Computed values

formula; symmetry; system; method; remark; result
β-gallia; C2/m; S incorporated on the O sublattice adjacent to an O vacancy defect, on the O site with 3 Ga neighbours at a mean 1.91 Å and the O site with 3 Ga neighbours at a mean 1.91 Å, net spin 1 μB at charge +1 and 0 μB at charge 0, in a metastable form at charge 0; HSE06; "one charge is never the lowest (negative U); such barriers missed their lab check, and real ones can be far lower"; "classical e⁻ capture barrier (CCD curve crossing, q_initial = +1) 0.00 eV; Marcus-theory energy barrier to electron capture, initial charge +1 0.01 eV"
one W atom adsorbed on the Ti(0001) slab with an applied equibiaxial tensile strain of 3%; -; -; r²SCAN+rVV10; "this method missed its lab check on metal adatoms; functionals disagree on its spin"; energy change on adsorbing an isolated atom on the surface (negative if bound) -5.385 eV
amorphous HfO2 with 6.7 OH per nm²; -; C atom (bonded to 3 H and C) of intact adsorbed HNEtMe, coverage 0.84 per nm²; PBEsol ΔSCF on r²SCAN+rVV10 geometries; "not checked against measurements; one small patch, and a learned potential made the glass"; core-level C 1s binding-energy shift (relative to C bonded to 3 H and C in gaseous HNEtMe) -0.96 eV
2H-tungsten(IV) selenide; P63/mmc; Re incorporated on the W sublattice, net spin 0 μB at charge +1 and 1 μB at charge 0; HSE06; probably too deep; "ε(+/0) − Ev 1.07 eV; Ec − ε(+/0) 0.36 eV"
hydroxylated wurtzite-structure ZnO(10-10) slab with 3.0 on-top OH, 3.0 bridging OH and 3.0 H2O per nm²; -; reaction O-H* + GaMe3 → O-GaMe2* + CH4 (first ligand exchange), 1.34 nm² cell; HSE06-D3(BJ)//r²SCAN+rVV10; not checked against measurements; "adsorption energy before reaction, E(adsorbed) − E(separated) -0.99 eV; reaction energy from separated reactants to separated products -2.08 eV; energy change from separated reactants to products still adsorbed on the surface -2.30 eV; product desorption energy 0.23 eV"
bare amorphous Al2O3; -; "surface O atom (bonded to 2 Al; 3.7 Å below the adsorbate-free surface's top heavy atom) beside reacted MeOH (split into CH3O (on Al) and H (on O)), coverage 0.90 per nm²"; r²SCAN on r²SCAN+rVV10 geometries; "one small patch, and a learned potential made the glass; other products may be lower"; "O Bader charge (ground state) -1.63 e; Bader charge on O in the core-hole state, including the charge of the hole -0.90 e"
splitting of adsorbed SiBrI3 into adsorbed SiBrI2 and one iodine adatom on the silicon-terminated (210) face of HfSi (axis lengths b < c < a); -; -; RPBE//rev-vdW-DF2; "it probably has a faster way to split; a reactant or product has no intact minimum"; saddle-point energy with respect to the gaseous reactant -1.52 eV
substitutional Ti on the W site in amorphous Ni55W45; -; mean over sites; RPBE on r²SCAN geometries; "not checked against measurements; a learned potential made the glass; only 1 site gave a value; sites were chosen for an easy hop of the host's atom"; "binding energy to a neighboring W vacancy (positive = attractive) 0.07 eV; vacancy exchange barrier with a neighboring W vacancy 0.34 eV"
bare (110)-oriented niobium surface; -; "Cl atom (in Cl4Mo; bonded to Mo, and to 3 Nb of the surface; one of 4 alike) of the adsorbed product of the step MoCl5 → MoCl4* + Cl*, coverage 0.81 per nm²"; r²SCAN ΔSCF on r²SCAN+rVV10 geometries; "its lab check passed, but had no case like this; the product may have lower forms"; EB(Cl 2p3/2) (EF = 0, calibrated to one experimental line) 200.02 eV
amorphous multicomponent oxide with In, Ga and Zn cations in a mole ratio of 10:1:1; -; "O atom (neighbours Ga at 1.85 Å (which has 4 O), Zn at 2.09 Å (5 O), In at 2.10 Å (4 O); 3.0 Å from the defect) at an O vacancy holding one H (charge +1; as H on metal; the missing O was bonded to 3 In and 1 Ga; nearest metals Ga at 1.9 Å, In at 2.3 Å, In at 2.5 Å, In at 2.8 Å and In at 3.5 Å)"; r2SCAN; "not checked against measurements; a learned potential made the glass; without the cell's charged background, about 0.2 eV higher per unit of positive charge; with the core hole its sign may differ"; "O 1s binding energy shift in the initial-state approximation, relative to the O mean in the pristine film 0.53 eV; O 1s binding energy shift in the initial-state approximation, relative to the same atom without the defect 0.37 eV"
amorphous LaAlO3; -; reaction Al-O + H2O → Al-OH + H-O of one molecule with one Al-O bond, at one 1.75 Å bond picked as typical, with the attacked Al bonded to 4 O, and the leaving O to 2 Al and 2 La at angles of 85°, 121° and 126° to the bond; transition-state theory on r²SCAN+rVV10; "not checked against measurements; a learned potential made the glass; other bonds change too; may be several orders of magnitude too high; the search is unsure in glasses with a metal; includes the molecule's move from another atom, where it may react more easily; no tunnelling or back reaction"; log10 rate coefficient (s⁻¹, molecule already at the bond, 25 °C) 2.1
a free-standing (100) film of 6 cation layers cut from polar orthorhombic (Pca21) Hf0.5Zr0.5O2; -; polar axis c, Hf and Zr in alternate planes, with 1 NH3 taken up on each face per 26 Å² cell; LDA on r²SCAN+rVV10 geometries; "not checked against measurements; the bare film is only metastable"; average adsorption energy E_ads per NH3 molecule, referenced to the clean slab (negative if favourable) -1.793 eV
AlN(0001), with NH2 on three in four of the top Al atoms and NH3 on the rest, after adsorbing 4.0 HCl per nm²; -; reaction HCl(g) → HCl(surface, split or whole), 1.00 nm² cell; RPBE//r²SCAN+rVV10; "not checked against measurements; the polar slab has an unscreened field"; "average reaction energy from zero to this coverage -0.93 eV; average ΔE of reaction over the coverage range from 2.0 per nm² to the present coverage -0.66 eV"
wurtzite AlN(0001) capacitor with Ru(0001) electrodes under short-circuit boundary conditions; -; 8 cation planes thick, hcp Ru strained to fit the film, abrupt single-domain model, with 1/3 N added for each outermost cation at its top interface, at the top electrode; PBEsol with a finer k-mesh on r²SCAN+rVV10 geometries; "the same calculation in r2SCAN+rVV10 missed its lab check; includes any change in the interface's bonding"; change in electron Schottky barrier height on polarization reversal (P away from minus toward the electrode) -0.49 eV
hexagonal gallium mononitride; -; Mn incorporated on the Ga sublattice adjacent to Si incorporated on the Ga sublattice, charge 0, Cs symmetry, local vibrational mode: the highest of 8, mainly a stretch of N-Si; r2SCAN; -; "harmonic vibrational frequency 828 cm⁻¹; harmonic LVM frequency ω with ³⁰Si instead of ²⁸Si as the defect Si atom 822 cm⁻¹; harmonic vibrational frequency with one ¹⁴N atom 1.74 Å from the defect's Si replaced by ¹⁵N 809 cm⁻¹"
Si dangling bond back-bonded to three Si atoms near the HfSiO4/Si(001) interface; -; 0.6 Å into the Si from interface 1, the upper (001) face of Si against HfSiO4, total charge 0, reaction: Si-H → bare Si + H on a nearby anion; RPBE; "one path at one site in one model; the end is hardly a minimum; the same calculation in HSE06 missed its lab check"; "energy of the transition state relative to the final state 0.03 eV; reaction energy 1.71 eV"
bare Ta(110) facet; -; "reaction MoCl4* → MoCl3* + Cl* (further dissociation; following MoCl5 → MoCl4* + Cl*; the grafted Mo is bonded to four Ta of the surface), 1.23 nm² cell"; r²SCAN+rVV10; "not checked against measurements; a lower path may exist; the starting surface has a lower form"; activation barrier 0.12 eV
gaseous Te(OiPr)2⁻; -; doublet, anion of: diisopropoxotellurium; ωB97X-D3(BJ); -; "centre-to-ligand Te–O distance 2.137 angstrom; ∠O–Te–O 171 deg"
bare InSb(110); -; "reaction Ga(C2H5)3(g) → Ga(C2H5)2* + C2H5* (dissociative adsorption; Ga(C2H5)2 goes to the Sb atom and C2H5 to the In atom) at two bonded surface atoms (bare In and bare Sb), 1.80 nm² cell"; RPBE//r²SCAN+rVV10; not checked against measurements; "adsorption energy before reaction, E(adsorbed) − E(separated) 0.51 eV; energy of the product relative to the separated reactants 0.07 eV"
bixbyite-phase Y2O3(111) after hydroxylation, with 3.1 OH/nm² in bridging positions; -; "C atom (in C5HF6O2; bonded to H and 2 C) of reacted hexafluoroacetylacetone (enol) (split into C5HF6O2 (on Y) and H (on O)), coverage 0.52 per nm²"; r²SCAN ΔSCF on r²SCAN+rVV10 geometries; "its lab check passed, but had no case like this; other products may be lower; less sure, as electrons probably drifted into a level that the hole pulls down"; C 1s binding energy (referenced to the vacuum level of the adsorbate-free surface, calibrated to one measured line) 289.32 eV
gas-phase reaction SiH2I2 + CH3SH → SiHI2SCH3 + H2; -; -; PW6B95-D3(BJ)//ωB97X-D3(BJ); -; reaction enthalpy ΔHr (298 K) -58.9 kJ mol⁻¹
pre-reaction complex for the gas-phase abstraction reaction MoBr4 + SiCl3 → MoBr3 + SiBrCl3; -; quartet; ωB97M-V//ωB97X-D3(BJ); not checked against measurements; H(298 K) − ΣH(free reactants, 298 K) -54.9 kJ mol⁻¹
amorphous multicomponent oxide with In, Ga and Zn cations in a mole ratio of 2:3:1; -; "O atom (bonded to 1 In and 2 Ga; 3.24 Å from the defect) at an O vacancy (charge 0; the missing O was bonded to 2 Ga and 1 Zn; nearest metals Ga at 1.6 Å, Ga at 1.7 Å, Zn at 2.7 Å, Ga at 3.4 Å and Zn at 3.5 Å)"; LAK on r²SCAN geometries; "such values missed their lab check; a learned potential made the glass"; C_Q (e²qQ/h) of ¹⁷O 3.79 MHz
ruthenium monoaluminide (RuAl); Pm-3m; W diffusing by the vacancy mechanism, starting from W on Ru's site and a vacancy of Ru, whose lowest pair has W moved to Al's site; RPBE on r²SCAN geometries; "the same calculation in r2SCAN missed its lab check; an upper bound"; extrinsic diffusion activation energy (fixed vacancy concentration) 1.77 eV
one Ta atom adsorbed on the Pt(111) slab with an applied equibiaxial tensile strain of 3%; -; -; PBEsol; not checked against measurements; minimum activation energy for surface diffusion by hopping 0.435 eV
Si(110) slab with H atoms on the remaining surface sites; -; band of the Si-Cl stretch of Cl bonded to Si (one mode per cell) at the reacting site after the step GeCl4(g) → GeCl3* + Cl* (at two bonded surface atoms (bare Si and bare Si)), 1.3 nm² cell; PBEsol; the product may have lower forms; d_avg of the bonds involved in the stretching mode 2.085 angstrom
β-yttrium(III) fluoride; -; Ca incorporated on the Y sublattice; DD-RSH-CAM; "a lower state may be missing; a charge may not be stable; the host's gap may be too wide; this method missed its lab check"; "ε(+/0) − Ev 3.16 eV; Ec − ε(+/0) 10.36 eV; ε(0/-) − Ev 3.23 eV; Ec − ε(0/-) 10.29 eV"
diamond-cubic germanium; -; substitutional Ru impurity, at the measured lattice, charge -1, spin 1/2, about C3v symmetry, nucleus: Ru with 4 Ge at 2.34 to 2.37 Å, part of the defect and with the most spin; PBEsol on HSE06 geometries; sensitive to the k-mesh; site spin magnetisation (Voronoi-cell integration) 0.191 electrons
O vacancy near the interface between amorphous SiO2 and monolayer MoS2, SiO2 on top; -; 3.2 Å into the amorphous SiO2 from interface 1, total charge +1, reaction: Si-H-Si → Si-Si + H on a nearby anion; r²SCAN+rVV10 + transition-state theory with a kT/h prefactor; "one path at one site in one model; not checked against measurements"; "base-10 logarithm of the zero-point-corrected forward rate in s⁻¹ at 125 °C -14.3; base-10 logarithm of the zero-point-corrected forward rate in s⁻¹ at 400 °C -3.0"
pristine TiN(100); -; one impact of a neutral 5 eV H atom, incident along the normal, on a line that passes 1.08 Å from N at the top and 1.12 Å from Ti 0.2 Å below the top, slab at 0 K, depths below the host's highest atom, negative above it; r²SCAN molecular dynamics; "the total energy wasn't well conserved; one trajectory, not a mean; leaves out the loss to the electrons, which may be larger"; "kinetic energy of the impinging particle at a simulation time of 13 fs 0.45 eV; kinetic energy of the impinging particle at a simulation time of 15.2 fs 3.02 eV; kinetic energy of the impinging particle at a simulation time of 19.7 fs 3.86 eV; kinetic energy of the impinging particle at a simulation time of 22 fs 3.83 eV; kinetic energy of the impinging particle at a simulation time of 24.3 fs 3.92 eV; kinetic energy of the impinging particle at a simulation time of 28.9 fs 3.72 eV"
metallic rhodium (Rh); Fm-3m; step running along the [1-10] direction on the (110) facet, unreconstructed, one layer high, from the vicinal (7 7 -1) surface with terraces 13.2 Å wide; PBEsol; "rough, as it depends on the slab's thickness; such dipoles came out smaller than the few measured ones"; step dipole moment per repeat unit (positive when it reduces the work function) -0.064 D
dissociation of adsorbed Al(C2H5)3Cl into Al(C2H5)3* and Cl* on Al-terminated Ni2Al3(10-11); -; -; r²SCAN+rVV10//rev-vdW-DF2; "the same calculation in rev-vdW-DF2 missed its lab check; no saddle, and the path may rise further; a reactant or product has no intact minimum"; energy of the highest point on the proposed path relative to the adsorbed reactant 0.67 eV